FeAg (space group P4/mmm) was studied in EAM (force field) (remark: doubtful: the cell and its end members may not have kept one structure), where its alloy formation energy referenced to the Fm-3m phases of silver and iron equals -6.801 meV atom⁻¹.